Computed values

compound & space group & theory & remark & energy relative to the I-4m2 phase [meV per atom] \\
\hline
FeCo2Rh & I4/mmm & RPA@PBEsol & doubtful: it includes the strain energy of another functional's geometry & -12.14 \\
Ir2 Ni1 Pt1 & #63 & optB88-vdW & doubtful: it includes the strain energy of another functional's geometry & 81.62 \\